{"compound": "clean W(110) surface", "system": "surface W atom (bonded to 10 W, and to C and Ru of the adsorbate; level with the adsorbate-free surface's top heavy atom) beside intact adsorbed RuCp2, adsorbed at an areal density of 0.88/nm²", "method": "r2SCAN ΔSCF on r2SCAN+rVV10 geometries", "remark": "its lab check passed, but had no case like this; partly dissociated, with a bond stretched by over 18%", "W 4f7/2 core-level binding energy (CLBE, Fermi-level reference, aligned to one measured peak) [eV]": 31.32, "W 4f7/2 binding energy shift relative to the substrate peak [eV]": -0.07, "ΔBE_initial(W 4f7/2) vs. substrate peak [eV]": 0.03, "W 4f7/2 XPS shift due to final-state effects, measured from the substrate's own peak [eV]": -0.10}